Compound & System & Theory & Remark & EB(Hf 4f7/2) (adsorbate-free surface E_vac = 0, calibrated to one experimental line) [eV] \\
\hline
amorphous HfO2 with 6.7 OH per nm² & surface Hf atom (bonded to 7 O, and to F of the adsorbate; 3.7 Å below the adsorbate-free surface's top heavy atom) beside intact adsorbed ClF3, coverage 0.84 per nm² & PBEsol ΔSCF on r2SCAN+rVV10 geometries & its lab check passed, but had no case like this; one small patch, and a learned potential made the glass; its calibration, in a metal, may not carry over; at best metastable, as a reacted form is lower; less sure for a transition metal in a compound & 20.72 \\